compound  symmetry  case  theory  remark  result
BiSbTe<sub>3</sub>  #160  2D form, 3 monolayers  PBE+D3(BJ)  doubtful  E<sub>vac</sub> − E<sub>VBM</sub> 4.80 eV
FeTeS  #31  -  MACE-MPA-0 (machine-learned potential)  doubtful: it relaxed to a cell whose proportions differ from the given one's by over 8%  ΔH<sub>f</sub> -0.22 eV per atom
HfTiC2  R-3m  (10-10) surface, 5.5 Å film  DFT (PBEsol)  -  work function Φ 3.98 eV
alumotantite (AlTaO<sub>4</sub>)  -  (010)-oriented surface, 17.1 Å slab  DFT (PBEsol)  -  E<sub>vac</sub> − E<sub>VBM</sub> 7.01 eV
Ni<sub>3</sub>Cd<sub>2</sub>Sn<sub>2</sub>  #12  (001)-oriented surface, 9.8 Å slab  optB88-vdW  -  density of states within about 0.2 eV of the Fermi energy 0.713 states/eV per atom
Si<sub>3</sub>SnGe<sub>2</sub>  #8  -  PET-OMat-S (machine-learned potential)  -  bulk modulus B<sub>0</sub> 64 GPa
CaMnCoP<sub>2</sub>  #119  -  DFT (PBEsol)  -  mean atomic volume 14.0 Å³/atom
InGaAlN<sub>3</sub>  #156  neutral Al monovacancy (site 2 of 2), supercell of 36 atoms  DFT (PBE)  doubtful: the moment doesn't fit the electron count, so bands are partly filled on this k-mesh  total magnetization of the cell 2.839 μB; largest local magnetic moment (spin contribution) 0.484 μB
Zn<sub>5</sub>S<sub>4</sub>Te  #119  (100)-oriented surface, 5.9 Å slab  HSE06 hybrid DFT  -  theoretical direct band gap 2.398 eV
Th<sub>2</sub>CeO<sub>6</sub>  #71  (001)-oriented surface, 11.7 Å slab  HSE06 hybrid DFT  -  electron affinity 1.94 eV
CdCuAl<sub>4</sub>O<sub>8</sub>  #216  -  MACE-MPA-0 (machine-learned potential)  -  mean atomic volume 10.3 Å³/atom
Si2CGe  P-4m2  (100) surface, 15.6 Å film  optB88-vdW  doubtful  work function Φ 4.47 eV
Mo<sub>2</sub>WTe<sub>6</sub>  -  2D form  HSE06 hybrid DFT  -  electron affinity 3.49 eV
GeSiO<sub>4</sub>  #20  -  DFT (PBE)  doubtful: it includes the strain energy of another functional's geometry  ΔH<sub>f</sub> -2.08 eV per atom
Cs<sub>4</sub>BiNbBr<sub>9</sub>Cl<sub>3</sub>  #8  -  DFT (PBE)  -  ΔH<sub>f</sub> -1.46 eV per atom
NbTaMo<sub>2</sub>  #225  -  WC  -  density of states within about 0.2 eV of the Fermi energy 0.587 states/eV per atom